First-principles data

| Formula | Symmetry | System | Functional | d_NN(Cr–Te) at q = +2 [Å] | d_NN(Cr–Te) at q = +1 [Å] |
|---|---|---|---|---|---|
| BiSbTe₃ | P2/m, no. 10 | Crᵢ defect, ordered alloy | DD-RSH-CAM | 2.88 | 2.93 |